[transition-state theory on r2SCAN+rVV10] amorphous Al2O3 with 7.2 OH per nm², MoCl5 adsorbed on a full inhibitor layer of pinacolborane (bound by HBpin + H* → BC6H12O2* + H2; 2.7 per nm²), less one molecule per cell,, 1.11 nm² cell, gas at 10 Pa (remark: not checked against measurements; one patch of a glass that a learned potential made; the slab has a lower form; with estimated vibrations): log10 θ_mol,eq (fractional, non-reactive) at 400 °C = -4.8
[optB88-vdW//r2SCAN+rVV10] W(110) (clean surface), reaction HfCp(NMe2)3 → C11H22HfN3* + H* (by C-H scission; HfCp(NMe2)3 = (cyclopentadienyl)tris(dimethylamido)hafnium) at a full inhibitor layer of aniline (bound by aniline → C6H6N* + ½ H2; 2.7 per nm²), less one molecule per cell,, 1.48 nm² cell (remark: not checked against measurements; an unconfirmed saddle): saddle-point energy relative to the isolated reactants = -0.75 eV, ETS(inhibited) − ETS(uninhibited), each at its best site = 1.77 eV
[transition-state theory on rev-vdW-DF2//r2SCAN+rVV10] bare cubic TaN(100), distorted, reaction MoO2Cl2 → MoO2Cl* + Cl* at a full inhibitor layer of bis(dimethylamino)dimethylsilane (bound by SiMe2(NMe2)2 → SiC4H12N* + C2H6N*; 1.3 per nm²), less one molecule per cell,, 1.54 nm² cell, gas at 10 Pa (remark: not checked against measurements; its electronic state is in doubt; other bonds change too; the ideal slab's distortion is peculiar to this cell; with estimated vibrations): log10 of the net rate per site in s⁻¹ at 250 °C, for this reaction in the absence of competing ones = 3.3, log10 of the net rate per site in s⁻¹ at 400 °C, for this reaction in the absence of competing ones = 2.8, log10 of the net rate per site in s⁻¹ at 550 °C, for this reaction in the absence of competing ones = 2.5
[rev-vdW-DF2//r2SCAN+rVV10] amorphous HfO2 with 6.7 F per nm², reaction HfCl4 → HfCl3* + Cl* at a full inhibitor layer of aniline (bound by aniline → aniline*; 3.3 per nm²), less one molecule per cell,, 1.19 nm² cell (remark: not checked against measurements; a lower path may exist; one patch of a glass that a learned potential made; the slab has a lower form; the top may be a constrained point on the way into the layer; the top of the way in, as none of the reaction's own was located): saddle-point energy relative to the isolated reactants = -0.51 eV, ETS(inhibited) − ETS(uninhibited), each at its best site = 0.40 eV
[transition-state theory on rev-vdW-DF2//r2SCAN+rVV10] bare TiN(100) surface, reaction Ru(tmm)(CO)3 → Ru(tmm)(CO)2* + CO* (Ru(tmm)(CO)3 = tricarbonyl(trimethylenemethane)ruthenium) at a full inhibitor layer of acetone (bound by acetone → C3H5O* + ½ H2; 3.4 per nm²), 1.78 nm² cell, gas at 10 Pa (remark: not checked against measurements; from a constrained structure, not a true saddle; its electronic state is in doubt; other bonds change too; with estimated vibrations): log10 of the reverse rate constant in s⁻¹ at 250 °C = 6.7
[transition-state theory on r2SCAN+rVV10] bare Cu(111), tricarbonyl(trimethylenemethane)ruthenium adsorbed on a full inhibitor layer of (dimethylamino)dimethyl(octyl)silane (bound by SiMe2(nOct)(NMe2) → SiC12H28N* + ½ H2; 1.3 per nm²), less one molecule per cell,, 1.48 nm² cell, gas at 10 Pa (remark: not checked against measurements; with estimated vibrations): log10 θ_mol,eq (fractional, non-reactive) at 250 °C = -1.9
[transition-state theory on r2SCAN+rVV10] non-crystalline SiO2 with 4.1 surface OH groups per square nanometer, reaction O-H* + Ru(EtCp)(NC4H4) → O-Ru(EtCp)* + pyrrole (Ru(EtCp)(NC4H4) = (ethylcyclopentadienyl)(pyrrolyl)ruthenium) at a full inhibitor layer of (dimethylamino)trimethylsilane (bound by SiMe3(NMe2) + H* → SiC3H9* + C2H7N; 2.8 per nm²), 1.45 nm² cell, gas at 10 Pa (remark: not checked against measurements; one patch of a glass that a learned potential made; the slab has a lower form; with estimated vibrations): log10 of the net rate per site in s⁻¹ at 150 °C, for this reaction in the absence of competing ones = -9.4, log10 of the net rate per site in s⁻¹ at 250 °C, for this reaction in the absence of competing ones = -6.9, log10 of the net rate per site in s⁻¹ at 350 °C, for this reaction in the absence of competing ones = -5.3
[transition-state theory on r2SCAN+rVV10] Pt(111) (clean surface), reaction C4H7O* + H2O → butanal + OH* at a full inhibitor layer of butanal (bound by butanal → C4H7O* + ½ H2; 5.4 per nm²), 1.67 nm² cell, gas at 10 Pa (remark: this method missed its lab check on layers' densities and losses; other bonds change too): Arrhenius activation energy for product desorption into the gas phase at 250 °C = 0.90 eV, log10 of the pre-exponential factor for product desorption in s⁻¹ at 250 °C = 17.6, base-10 logarithm of the product desorption rate constant in s⁻¹ at 250 °C = 8.9
[transition-state theory on rev-vdW-DF2//r2SCAN+rVV10] Mo(110) (clean surface), MoF6 adsorbed on a full inhibitor layer of acetic acid (bound by AcOH → C2H3O* + O* + ½ H2; 3.9 per nm²), 1.54 nm² cell (remark: not checked against measurements; the adsorbed precursor is ionized, so this holds only at about one per cell; with estimated vibrations): Arrhenius Ea for molecular desorption at 400 °C = 0.82 eV, log10 of the rate constant for non-dissociative desorption in s⁻¹ at 250 °C = 7.4, log10 of the rate constant for non-dissociative desorption in s⁻¹ at 400 °C = 9.2, log10 of the rate constant for non-dissociative desorption in s⁻¹ at 550 °C = 10.3
[r2SCAN+rVV10] bare CoSi2(111) with the surface stacking sequence Si/Co/Si, reaction Mo(CO)6 → Mo(CO)5* + CO*, 1.10 nm² cell (remark: this method missed its lab check on barriers; a higher saddle may lie on the way; other bonds change too): saddle-point energy relative to the isolated reactants = -0.80 eV
[r2SCAN+rVV10] a-Si3N4 slab terminated by NH2 (4.3 nm⁻²) and NH (4.3 nm⁻²), reaction N-H* + Ru(EtCp)2 → N-Ru(EtCp)* + EtCpH (Ru(EtCp)2 = bis(ethylcyclopentadienyl)ruthenium) at a full inhibitor layer of 1,2-ethanedithiol (bound by ethanedithiol + NH2* → C2H5S2* + NH3; 3.4 per nm²), 1.16 nm² cell (remark: an unconfirmed saddle; one patch of a glass that a learned potential made; the reference layer relaxed to a lower form; the slab has a lower form): dTS(H–C), reacting atoms = 1.82 Å, dTS(Ru–N), reacting atoms = 2.01 Å, dTS(N–H), reacting atoms = 2.96 Å, shortest of the 5 reacting Ru–C distances at the transition state = 2.25 Å, TS Ru–C distance (reacting, longest of 5) = 3.76 Å
[transition-state theory on ωB97M-V//r2SCAN+rVV10] hydroxylated monoclinic ZrO2(-111), with 4.5 bridging OH per nm², carrying the product of Ru(dmbd)(CO)3 → Ru(dmbd)(CO)2* + CO, reaction Ru(dmbd)(CO)2* + H2 → RuH(CO)2(dmbd·H)*, 1.33 nm² cell, gas at 10 Pa (remark: not checked against measurements; an unconfirmed saddle; with estimated vibrations): common logarithm of the forward reaction rate coefficient (per second, from the adsorbed state) at 250 °C = -1.2
[transition-state theory on ωB97M-V//r2SCAN+rVV10] (0001) face of AlN with NH2 on three quarters of the surface aluminum atoms and NH3 on the remainder, after MoOF4 converts one N-H* site to N-MoOF3* with loss of HF, H2 adsorbed, 1.00 nm² cell (remark: not checked against measurements; the polar slab has an unscreened field; the precursor's own reaction is doubtful; the reference surface relaxed to a lower form): log10 of the rate constant for non-dissociative desorption in s⁻¹ at 150 °C = 12.9, log10 of the rate constant for non-dissociative desorption in s⁻¹ at 250 °C = 12.9, log10 of the rate constant for non-dissociative desorption in s⁻¹ at 350 °C = 12.9, log10 of the rate constant for non-dissociative desorption in s⁻¹ at 450 °C = 12.9
[transition-state theory on rev-vdW-DF2//r2SCAN+rVV10] Rh(111) (clean surface), HfCl4 adsorbed on a full inhibitor layer of (dimethylamino)trimethylsilane (bound by SiMe3(NMe2) → SiC5H14N* + ½ H2; 2.0 per nm²), less one molecule per cell,, 0.99 nm² cell, gas at 10 Pa (remark: not checked against measurements; its electronic state is in doubt; r2SCAN+rVV10's magnetism here may be an artefact; with estimated vibrations): log10 θ_mol,eq (fractional, non-reactive) at 250 °C = 0.0
[transition-state theory on r2SCAN+rVV10] disordered RuO2 layer on Ru(0001), with 3.8 OH per nm² (a model of ruthenium's native oxide), carrying the product of O-H* + RuO4 → O-RuO3(OH)*, reaction RuO3(OH)* + H2 → RuHO2(OH)2*, 1.57 nm² cell, gas at 10 Pa (remark: not checked against measurements; one patch of a glass that a learned potential made; the reference surface relaxed to a lower form; the surface rearranged as it relaxed; with estimated vibrations): log10(ν / s⁻¹) of the reaction out of the adsorbed state at 250 °C = 12.8, common logarithm of the forward reaction rate coefficient (per second, from the adsorbed state) at 250 °C = 2.1
[transition-state theory on optB88-vdW//r2SCAN+rVV10] bare tetragonal W2N(001), of the β-Mo2N type, reaction Ru(tmm)(CO)3 → Ru(tmm)(CO)2* + CO* (Ru(tmm)(CO)3 = tricarbonyl(trimethylenemethane)ruthenium), 1.46 nm² cell, gas at 10 Pa (remark: r2SCAN+rVV10 missed its lab check on sticking probabilities; an unconfirmed saddle; its electronic state is in doubt; the adsorbed molecule has a nearly broken bond; the saddle may be that of another motion; the slab has a lower form; with estimated vibrations): common logarithm of the forward reaction rate coefficient (per second, from the adsorbed state) at 250 °C = 6.1
[r2SCAN+rVV10] bare Ru(0001), tetrakis(dimethylamido)hafnium adsorbed on a full inhibitor layer of 1-octanethiol (bound by OctSH → C8H17S* + ½ H2; 5.7 per nm²), 1.57 nm² cell: minimum interatomic distance between Hf of the adsorbed molecule and H of the inhibitor layer = 3.37 Å, precursor Hf height relative to the top of the undisturbed layer (highest heavy atom) = 4.1 Å, Bader net charge of the adsorbate = 0.02 e
[r2SCAN+rVV10] H/Si0.5Ge0.5(100)-(2×1) (two H per dimer, one on each atom), reaction Ge-H* + Hf(NEtMe)4 → Ge-Hf(NEtMe)3* + HNEtMe (Hf(NEtMe)4 = tetrakis(ethylmethylamido)hafnium), 1.22 nm² cell (remark: not checked against measurements; one random arrangement of the alloy): ΔE, separated reactants → adsorbed products = -1.04 eV, reaction energy to the fully separated products, referenced to the separated reactants = -0.42 eV, reaction energy for desorption of the gaseous product = 0.62 eV
[rev-vdW-DF2//r2SCAN+rVV10] Si(100)-(2×1) with H-Si-Si-H surface dimers (one H per dimer atom), reaction Si-H* + Mo(NtBu)2(NMe2)2 → Si-(Mo(NtBu)2(NMe2)2·H)* (Mo(NtBu)2(NMe2)2 = bis(tert-butylimido)bis(dimethylamido)molybdenum), 2.36 nm² cell (remark: not checked against measurements): ΔE, separated reactants → adsorbed products = -0.28 eV
[transition-state theory on rev-vdW-DF2//r2SCAN+rVV10] amorphous MoO3 with 4.1 OH per nm² (a model of molybdenum's native oxide), carrying the product of Mo(cht)(CO)3 → Mo(cht)(CO)2* + CO, H2 adsorbed, 1.46 nm² cell, gas at 10 Pa (remark: not checked against measurements; one patch of a glass that a learned potential made; the precursor's own reaction is doubtful; the reference surface relaxed to a lower form): log10 θ_mol,eq (fractional, non-reactive) at 250 °C = -5.8
[rev-vdW-DF2//r2SCAN+rVV10] bare Co(0001), reaction [C4H9S]* + CoCp2 → C5H5* + [C4H9S]Co(C5H5) (CoCp2 = bis(cyclopentadienyl)cobalt) at a full inhibitor layer of butanethiol (bound by BuSH → C4H9S* + ½ H2; 6.1 per nm²), 1.47 nm² cell (remark: not checked against measurements; a structure isn't fully relaxed; an inhibitor lifts off the surface, over an unknown barrier; from a constrained structure, not a true saddle; its electronic state is in doubt): activation energy Ea referenced to the adsorbed state = 4.74 eV
[transition-state theory on HSE06-D3(BJ)//r2SCAN+rVV10] native oxide of tungsten, modeled as amorphous WO3 with 4.1 OH per nm², MoO2Cl2 adsorbed on a full inhibitor layer of 3-hexyne (bound by hexyne + H* → C6H11*; 2.7 per nm²), 1.46 nm² cell (remark: not checked against measurements; one patch of a glass that a learned potential made; with estimated vibrations): log10 of the rate constant for non-dissociative desorption in s⁻¹ at 250 °C = 11.5, log10 of the rate constant for non-dissociative desorption in s⁻¹ at 400 °C = 12.6
[r2SCAN+rVV10] hydroxylated (0001) surface of wurtzite ZnO with 5.6 bridging OH groups per nm², MoO2Cl2 adsorbed on a full inhibitor layer of butanethiol (bound by BuSH + OH* → C4H9S* + H2O; 5.5 per nm²), 1.44 nm² cell (remark: the polar slab has an unscreened field): minimum interatomic distance between Mo of the adsorbed molecule and H of the inhibitor layer = 3.01 Å, precursor Mo height relative to the top of the undisturbed layer (highest heavy atom) = 2.2 Å, Bader net charge of the adsorbate = -0.01 e